r²SCAN+rVV10 run on hydroxylated (101) face of α-cristobalite SiO₂ with 4.9 OH nm⁻² present as single silanols, band of the Si-O stretch of O bonded to Mo and Si (mixed with the Si-O stretch of OH bonded to Si; Mo-O stretch of O bonded to Mo and Si; one mode per cell) at the reacting site after the step O-MoCl4* + N2H4 → O-MoCl3(NHNH2)* + HCl (earlier: MoCl5 binds at O-H and loses Cl as HCl), cell area 1.6 nm² (remark: not checked against measurements; the product may have lower forms) finished: out-of-plane IR intensity per cell = 280 km/mol
r²SCAN with half a core hole run on amorphous oxide of In and Zn in the atomic ratio 2:1, O atom (neighbours In at 2.14 Å (which has 5 O), In at 2.19 Å (5 O), In at 2.31 Å (4 O), In at 2.54 Å (6 O); 2.1 Å from the defect) at an O vacancy (charge 0; the missing O was bonded to 3 In; nearest metals In at 1.9 Å, In at 2.0 Å, In at 2.5 Å, Zn at 3.0 Å and Zn at 3.1 Å), 1 eV broadening applied, energy calibrant: measured ZnO peak (remark: such values missed their lab check; a learned potential made the glass) finished: oxygen K-edge XAS onset (0.25 Mb cross-section threshold) = 530.59 eV, center of gravity of the O K-edge absorption from 528 to 548 eV = 537.75 eV, O K-edge XANES peak energy (peak 1 of 3) = 533.4 eV, O K-edge NEXAFS peak energy (2nd peak out of 3) = 537.3 eV, oxygen K-edge NEXAFS peak position (3rd peak out of 3) = 543.5 eV
DD-PBE0 on HSE06 geometries run on monoclinic ZrO2 (space group P21/c), Cl on O's site next to Nb on Zr's site, charge -1, spin 1/2, on the O site with 3 Zr at a mean 2.09 Å, about C1 symmetry, nucleus: Nb with 6 O at 2.12 to 2.34 Å and 1 Cl at 2.39 Å, part of the defect and with the most spin (remark: transition-metal guests' couplings missed their lab check; the orbital term is left out, and may be large) finished: axial part (A∥ − A_iso)/2 of the niobium-93 hyperfine tensor = -73.3 MHz
ωB97M-V/SMD//B3LYP-D4 run on aqueous cleavage of the In-O bond of [In(OH)3-OSi(OH)3]⁻ (a cluster model of a silicate of In) by HF with H3O⁺, pathway with the new ligand coordinating to the metal first, 3 additional explicit waters, preformed etchant complex at 1 mol/L (remark: this method missed its lab check; includes the metal's uptake of water; the metal may hold too few waters; forms with a further bridge, which can be much lower, were left out) finished: complexation free energy at 25 °C (reactant complex minus separated reactants) = -105.6 kJ/mol, ΔG of TS1 for In-F bond formation at 25 °C with respect to the separate reactants = -80.2 kJ/mol
r²SCAN ΔSCF on r²SCAN+rVV10 geometries run on pristine aluminum (111) substrate, S atom (in F3S, which has no bond to the surface; bonded to 3 F) of reacted SF6 (split into F3S (with no bond to the surface) and 3 × F (on Al)), coverage 0.91 × 10¹⁴ cm⁻² (remark: not checked against measurements; other products may be lower; a charge-transfer final state, so the main line may lie higher) finished: shift in S 2p3/2 core ionisation energy (binding energy plus adsorbate-free surface work function) relative to sulfur attached to 6 F in SF₆ gas = -9.51 eV, final-state (FS) term of the S 2p3/2 CLS (ref. S bound to 6 F in SF₆ gas, adsorbate-free surface WF added) = -4.67 eV
DFT (r2SCAN) run on Ta₂C (space group #164), Naᵢ finished: Bader charge on Na = 0.59 e, atomic magnetic moment of sodium = 0 Bohr magnetons, defect relaxation volume = 16.1 Å3, nearest Na–Ta separation = 2.38 Å, nearest Na–C separation = 2.44 Å
DD-r²SCAN run on C-type Y₂O₃, Hᵢ-Hf_{Y} complex, ground-state structure at each charge state q (remark: the pair may not be bound; its two charges lie on unlike sites or axes; not checked against measurements) finished: E(+2/0) - E_VBM = 3.81 eV, rate of change with pressure of ET − EV for the (+2/0) level = -5 meV/GPa, d[EC − ε(+2/0)]/dP = 34 meV/GPa
r²SCAN+rVV10 run on O-covered Ta(110) at a coverage of 19.6 O atoms/nm², starting from the clean surface, 0.92 nm² surface cell (remark: a rebuilt layer, which a real surface needn't reach) finished: broken backbonds per supercell = 6
PBEsol ΔSCF on r²SCAN+rVV10 geometries run on pristine copper (111) substrate, O atom (bonded to C and Ti, and to Cu of the surface; one of 2 alike) of intact adsorbed Ti(OMe)4, coverage 1.14 × 10¹⁴ cm⁻² (remark: its lab check passed, but had no case like this) finished: EB(O 1s) (EF = 0, calibrated to one experimental line) = 531.69 eV
DFT (r2SCAN) run on AuAl2 (space group Fm-3m), free-standing 3.12 nm thick (111) film, 27 atomic layers, both faces Al-terminated and cut 0.87 Å above the next Au layer, 300 K, current along [10-1], by projection on atomic spheres finished: layer-resolved ballistic conductance fraction (layer 7 from the top, Al plane) = 2.1 %, layer-resolved ballistic conductance fraction (layer 8 from the top, Au plane) = 6.5 %, layer-resolved ballistic conductance fraction (layer 9 from the top, Al plane) = 1.9 %, layer-resolved ballistic conductance fraction (layer 10 from the top, Al plane) = 1.9 %, layer-resolved ballistic conductance fraction (layer 11 from the top, Au plane) = 6.3 %, layer-resolved ballistic conductance fraction (layer 12 from the top, Al plane) = 1.9 %
optB88-vdW//rev-vdW-DF2 run on (CH3)3CNH2 adsorbed on Ru(0001) precovered with 1.3 dmpd per nm², 1.59 nm² cell, dmpd: 2,4-dimethylpentadienyl (remark: the same calculation in rev-vdW-DF2 missed its lab check on clean surfaces) finished: energy of adsorption (negative = exothermic) = -1.35 eV
DFT (r2SCAN) run on polar orthorhombic (Pca21) ZrO2 with La on 3.12% of the cation sites and V on 3.12% of the cation sites, stress-free, one quasi-random Zr30LaVO64 cell, single domain, axis 1 the long one and 3 along the polarization as counted from fluorite (remark: not checked against measurements) finished: piezoelectric coefficient e33 = -1.70 C/m², piezoelectric coefficient e31 = -2.49 C/m², piezoelectric coefficient e32 = -1.94 C/m², piezoelectric coefficient e15 = -0.47 C/m², piezoelectric coefficient e24 = 0.77 C/m²